First-principles data

OsAl [Pm-3m], freestanding 1.82-nm-thick (111)-oriented thin film, 21 atomic layers, Al-terminated on both sides, T = 300 K, transport along [10-1] | PBEsol + non-self-consistent spin-orbit coupling on rescaled r2SCAN geometries (remark: not checked against measurements) | width-normalised Sharvin conductance GSh/W 17.6 G₀/nm | area-normalized ballistic conductance 0.751 ×10¹⁵ S/m² | ballistic conductance per area normalized to the bulk value 0.601 | (σ/τ)/(σ/τ)_bulk at equal constant τ 0.332
gallium zinc oxide (amorphous, 1 Ga per 1 Zn), Ga atom (bonded to 5 O; to 4 O without the defect; 3.92 Å from the defect) at interstitial H (charge -1; as a hydroxyl; nearest metals Ga at 2.5 Å, Zn at 2.6 Å, Zn at 2.7 Å, Ga at 2.7 Å and Ga at 3.6 Å) | DFT (r2SCAN) (remark: such values missed their lab check; a learned potential made the glass; metals trap two of the electrons; includes a lasting rearrangement of the glass) | gallium-71 quadrupolar coupling C_Q 12.8 MHz | ηQ 0.66
an extra Bi atom in amorphous Ti47N33O20, relaxed from the largest voids, mean over sites | RPBE on r2SCAN geometries (remark: not checked against measurements; a learned potential made the glass) | formation energy in the Bi-rich limit (bulk Bi reference) 2.28 eV
adsorbate-free β-Ga2O3(010), etch step CF3I(g) → CF3 (on 1 O) + I (on 2 Ga), with the surface's Ga-O formed, and Ga-O and Ga-O parted (CF3I breaking its C-I bond), computational cell spanning 1.37 nm² in the surface plane | rev-vdW-DF2//r2SCAN+rVV10 (remark: not checked against measurements; the surface is metastable, as it has a lower form) | adsorption energy of the pre-reaction complex (negative if exothermic) -0.86 eV | E(product) − E(separated reactants) -3.01 eV
near-interfacial P atom occupying one Si site in a stack of SiO2 on the polar planes of 4H-SiC, 2.3 Å into the amorphous SiO2 from interface 2, the C face, (000-1), of 4H-SiC against SiO2, at a site bonded to 1 C + 3 O, Fermi level at the VBM of 4H-SiC, against black P and Si | HISS (remark: one site in one model; its depth differs with its charge; not checked against measurements) | formation energy, charge state +1 0.02 eV
the reaction Si3H8* → SiH3SiH2* + SiH3* on Si-terminated tetragonal WSi2(112) precovered with 14.5 F per nm², 1.24 nm² cell | rev-vdW-DF2 (remark: this method missed its lab check on clean surfaces' barriers; the layer has a lower arrangement that the search missed; the surface itself rearranges; counts from the reactant's rearranged layer; may include a further rebuilding of the surface; a lower path may have been missed; only an estimate, as no saddle converged) | apparent activation barrier, referenced to the gas-phase reactant 2.08 eV
TiRuP [P-62m] | DFT (r2SCAN) (remark: not checked against measurements; the lattice has imaginary phonons at 295 K in one or more functionals) | percentage P p character of the projected density of states at the Fermi level 7 % | P d contribution to the projected density of states at the Fermi level 1 %
step IrCl(CO)3* → Ir(CO)3* + Cl* on Cl-precovered IrAl(110) (Al/Ir termination, 5.9 Cl nm⁻²), 1.02 nm² of surface per periodic cell | RPBE//rev-vdW-DF2 (remark: the layer rearranges into a higher form than its reference, and a lower one may exist; an adsorbed state may be short-lived; the barrier may be far too high, as the top wasn't joined to the reactant; no saddle, as the path falls straight to the products; the reactant is unbound in this method, so this means little) | activation energy along the proposed path, from the adsorbed reactant 0.46 eV
layered hexagonal ZnO doped with 25 cat% Be, held flat, film constrained in plane to the (0001) net of the wurtzite phase, equibiaxial strain -1%, alloy modeled by one Zn36Be12O48 SQS | HSE06 on r2SCAN+rVV10 geometries (remark: not checked against measurements) | ΔE relative to the wurtzite film 253.7 meV per formula unit
Cl substituting for Si at the coincidence interface of B20 CoSi(001) with two sheets of graphene, one solute atom per 0.77 nm², matched at 4:15 surface cells, rotated by 15°, graphene strained by 0.8% and -3% | rev-vdW-DF2 (remark: not checked against measurements; an idealized interface, with no sites tried inside the graphene; the interface was relaxed in a higher electronic state; the solute relaxes over 1 Å off that site) | E_seg at the most stable segregation site, relative to a substitutional site in bulk CoSi (negative if bound) -3.86 eV
entrance-channel complex of the gas-phase PtCl2(CO)2 + Ga(CH3)3 → Pt(CH3)Cl(CO)2 + Ga(CH3)2Cl exchange reaction, total electron spin 0 | r2SCAN-D4//ωB97X-D3(BJ) (remark: not checked against measurements) | enthalpy change from the free reactants at 298 K -31.2 kJ/mol
pristine monoclinic ZrO2(-111), W atom (bonded to 6 C) of intact adsorbed W(CO)6, at a coverage of 0.75/nm² | HSE06 ΔSCF on r2SCAN+rVV10 geometries (remark: its lab check passed, but had no case like this; its calibration, in a metal, may not carry over; less sure for a transition metal in a compound) | EB(W 4f7/2) (adsorbate-free surface E_vac = 0, calibrated to one experimental line) 36.17 eV
Pt at the Σ5 (310)[001] symmetric tilt grain boundary in fcc Rh, one solute atom per 0.91 nm² | DFT (r2SCAN) (remark: this method missed its lab check) | min E_seg vs. substitutional solute in bulk Rh (E_seg < 0: segregation favored) -0.19 eV
Si-O scission by HF2⁻(aq) in Si(CH2CH2CF3)(CH3)2-OSiH3 (silylated oxide/low-k cluster model), 3 extra explicit H2O, [etchant] = 1 M, associative pathway | LC-ωPBE-D3(BJ)/SMD//B3LYP-D4 (remark: this method missed its lab check) | complexation free energy at 25 °C (reactant complex minus separated reactants) 37.6 kJ/mol | ΔG‡(TS1) relative to separated reactants (Si–F formation + 2 H transfers, 25 °C) 93.0 kJ/mol | ΔG(INT) vs. separated reactants (adduct, 25 °C) 87.1 kJ/mol | free-energy change from the separated reactants to the second transition state (Si–O bond scission accompanied by hydrogen transfer) at 25 °C 90.2 kJ/mol | Gibbs free energy of the product complex relative to the separated reactants at 25 °C 38.5 kJ/mol
h-BN [P63/mmc], N on B's site, at the measured lattice, charge +1, spin 1/2, about D3h symmetry, nucleus: B with 3 N at 1.44 to 1.46 Å, 4.35 Å from the atom with the most spin, mean of 3 alike | hybrid DFT (HSE06) | ¹¹B nuclear quadrupole coupling eQV_zz/h 3.70 MHz | quadrupolar asymmetry parameter ηQ 0.16 | Voronoi spin population of the atom 0.002 electrons
initially clean GaAs(110) after adsorption of 5.9 Br atoms per nm², simulation cell with a 1.35 nm² cross-section parallel to the surface | r2SCAN+rVV10 (remark: a rebuilt layer, which a real surface needn't reach; this method missed its lab check on level shifts) | highest occupied state of the slab's upper half relative to the vacuum level -6.34 eV | conduction band edge of the slab's upper half on the absolute (vacuum) scale -4.79 eV
non-polar Pbcn phase of HfO2 with 6.25% of the cations replaced by Al and 3.12% by Mo, 0 GPa, Hf29Al2MoO64 quasirandom supercell, single configuration | r2SCAN+rVV10 | O effective coordination number 2.8 | average bond length lav of O 2.057 angstrom
wz-ZnS with a cation-site Mg concentration of 41.7%, 0 GPa, Zn28Mg20S48 quasirandom supercell, single configuration | DFT-LDA (remark: not checked against measurements) | low-frequency dielectric constant for E ⊥ c, clamped cell 7.73 | static dielectric constant along c at fixed strain 8.20 | high-frequency dielectric constant perpendicular to the c axis 5.23 | ion-clamped dielectric constant parallel to c 5.33
clean (0001)-oriented α-Al2O3 surface, surface Al atom (bonded to 3 O, and to O of the adsorbate; 0.3 Å above the adsorbate-free surface's top heavy atom) beside intact adsorbed COS, at a coverage of 0.73/nm² | HSE06 ΔSCF on r2SCAN+rVV10 geometries (remark: its lab check passed, but had no case like this) | Al 2p3/2 BE shift from the substrate signal 0.28 eV
Al3Sc (scandium trialuminide) [Pm-3m], random substitution of aluminum by indium, 25.0 defects per 100 lattice sites, i.e. 33% of the Al sublattice | r2SCAN on PBEsol geometries | DOS at EF 0.33 states/(eV atom)
gaseous SeCl(OSiMe3), name: chloro(trimethylsiloxo)selenium | binary-encounter-Bethe (BEB) theory on Hartree-Fock orbitals with an ωB97M-V threshold (remark: not checked against measurements) | Maxwellian electron-impact ionization rate coefficient at Te = 2 eV 5e-16 m³/s | Maxwellian electron-impact ionization rate coefficient at Te = 3 eV 3.8e-15 m³/s | Maxwellian electron-impact ionization rate coefficient at Te = 5 eV 2.5e-14 m³/s | Maxwellian electron-impact ionization rate coefficient at Te = 10 eV 1.3e-13 m³/s
gaseous GaH3(OH2), name: aquatrihydridogallium | G0W0@ωB97X-D3(BJ)//ωB97X-D3(BJ) | negative of the energy of occupied level 1 relative to vacuum, counted from the highest, degenerate levels grouped 10.5 eV
4H-silicon carbide, interstitial Pt, 4H polytype, charge -1, spin 1/2, about C1 symmetry, nucleus: C with 4 Si at 1.85 to 1.89 Å, 1.85 Å from the atom with the most spin | r2SCAN on HSE06 geometries (remark: in a test radical the isotropic part was over 25% off the all-electron value) | A_iso(¹³C) 31.9 MHz | b(¹³C) (where A∥ = a + 2b) 4.18 MHz
MgO (magnesium oxide), B–Sc complex (B_Mg–Sc_Mg), charge -1, spin 1/2, about Cs symmetry, nucleus: O with 5 Mg at 2.05 to 2.21 Å and 1 Sc at 2.13 Å, 2.96 Å from the atom with the most spin | hybrid DFT (HSE06) | ¹⁷O principal hyperfine coupling constant (smallest in magnitude) -12.5 MHz | intermediate-magnitude principal value of the ¹⁷O hyperfine tensor -12.6 MHz | largest-magnitude principal value of the ¹⁷O hyperfine tensor -25.5 MHz | core correction A1c to the ¹⁷O Fermi-contact hyperfine coupling 2.88 MHz